Q: What does r2SCAN meta-GGA give for Fe5SiB2(213) surface (space group I4/mcm)?
A: The surface energy γ is 2.4 J/m^2.

Q: What does r2SCAN meta-GGA give for Co13Pd2 (space group P-1)?
A: The K_0 is 198 GPa.